{"formula": "chalcopyrite silver indium selenide", "sg": "I-42d, #122", "case": "ε = +2.4% along [001], all other strain components zero", "xc": "GW (G0W0@HSE06)", "E_onset (α = 10 μm⁻¹) [eV]": 2.242, "reflectance R at λ = 589 nm [%]": 24.13, "index of refraction n for 589 nm light": 2.869, "k (589 nm)": 0.398, "index of refraction n for 193 nm light": 2.325, "k (193 nm)": 1.438, "expt.": "unstrained AgInSe2 (chalcopyrite, I-42d): refractive index = 2.62 (at 10600 nm)"}
{"formula": "Al4CO4", "sg": "Cmc21", "case": "+2.25% shear strain between [010] and [100]", "xc": "LAK", "E_onset (α = 10 μm⁻¹) [eV]": 5.808, "reflectance R at λ = 589 nm [%]": 7.867, "index of refraction n for 589 nm light": 1.780, "k (589 nm)": 0.000, "index of refraction n for 193 nm light": 2.221, "k (193 nm)": 0.300, "expt.": "unstrained Al4CO4 (orthorhombic): refractive index = 1.985 (at 589 nm, least principal value)"}
{"formula": "beta-lead(II) oxide", "sg": "Pbcm, #57", "xc": "rev-vdW-DF2", "E_onset (α = 10 μm⁻¹) [eV]": 2.571, "reflectance R at λ = 589 nm [%]": 27.63, "index of refraction n for 589 nm light": 3.216, "k (589 nm)": 0.027, "index of refraction n for 193 nm light": 1.723, "k (193 nm)": 1.649, "expt.": "refractive index = 2.61 (massicot, at 589 nm)"}
{"formula": "monoclinic Cd2 Pb1 Rb2 Se4", "sg": "C2/m, #12", "case": "P = 2 GPa", "xc": "PBEsol", "E_onset (α = 10 μm⁻¹) [eV]": 2.474, "reflectance R at λ = 589 nm [%]": 29.21, "index of refraction n for 589 nm light": 3.338, "k (589 nm)": 0.204, "index of refraction n for 193 nm light": 1.518, "k (193 nm)": 1.955}
{"formula": "CuGaO2", "sg": "Pna21", "case": "-2.4% uniaxial strain along [001]", "xc": "r2SCAN", "E_onset (α = 10 μm⁻¹) [eV]": 2.364, "reflectance R at λ = 589 nm [%]": 16.03, "index of refraction n for 589 nm light": 2.248, "k (589 nm)": 0.399, "index of refraction n for 193 nm light": 1.915, "k (193 nm)": 0.699}
{"formula": "MgTe", "sg": "F-43m", "case": "-3% uniaxial strain along [111]", "xc": "TASK", "E_onset (α = 10 μm⁻¹) [eV]": 5.455, "reflectance R at λ = 589 nm [%]": 12.12, "index of refraction n for 589 nm light": 2.068, "k (589 nm)": 0.000, "index of refraction n for 193 nm light": 3.336, "k (193 nm)": 2.104}
{"formula": "monoclinic S1 Sb2 Te2", "sg": "P2/m, #10", "case": "-1% strain applied along the [010] axis", "xc": "r2SCAN+D3(BJ)", "E_onset (α = 10 μm⁻¹) [eV]": 0.931, "reflectance R at λ = 589 nm [%]": 61.22, "index of refraction n for 589 nm light": 5.063, "k (589 nm)": 3.933, "index of refraction n for 193 nm light": 1.008, "k (193 nm)": 1.603}
{"formula": "Cu2CoI4", "sg": "Fmm2", "case": "+2.25% biaxial strain in the (001) plane, other dimensions held", "xc": "PBEsol", "E_onset (α = 10 μm⁻¹) [eV]": 0.847, "reflectance R at λ = 589 nm [%]": 12.76, "index of refraction n for 589 nm light": 1.958, "k (589 nm)": 0.477, "index of refraction n for 193 nm light": 2.553, "k (193 nm)": 1.421}
{"formula": "orthorhombic cadmium stannate", "sg": "Fddd, #70", "xc": "HSE06", "E_onset (α = 10 μm⁻¹) [eV]": 3.074, "reflectance R at λ = 589 nm [%]": 14.62, "index of refraction n for 589 nm light": 2.238, "k (589 nm)": 0.016, "index of refraction n for 193 nm light": 1.986, "k (193 nm)": 0.543}
{"formula": "HgZn5S5Se", "sg": "P3m1", "case": "-2.4% uniaxial strain along [0001]", "xc": "TASK", "E_onset (α = 10 μm⁻¹) [eV]": 4.072, "reflectance R at λ = 589 nm [%]": 16.74, "index of refraction n for 589 nm light": 2.385, "k (589 nm)": 0.000, "index of refraction n for 193 nm light": 2.756, "k (193 nm)": 1.130}
{"formula": "orthorhombic Mg1 O3 Sn2", "sg": "Pmn21, #31", "case": "+2% (001) biaxial strain, out-of-plane dimension fixed", "xc": "LAK", "E_onset (α = 10 μm⁻¹) [eV]": 2.280, "reflectance R at λ = 589 nm [%]": 23.50, "index of refraction n for 589 nm light": 2.877, "k (589 nm)": 0.111, "index of refraction n for 193 nm light": 1.675, "k (193 nm)": 0.974}
{"formula": "rhombohedral In1 Mg2 O6 Sb1", "sg": "R3, #146", "case": "-2% strain applied along the [0001] axis", "xc": "PBEsol", "E_onset (α = 10 μm⁻¹) [eV]": 3.483, "reflectance R at λ = 589 nm [%]": 13.32, "index of refraction n for 589 nm light": 2.149, "k (589 nm)": 0.000, "index of refraction n for 193 nm light": 2.024, "k (193 nm)": 0.699}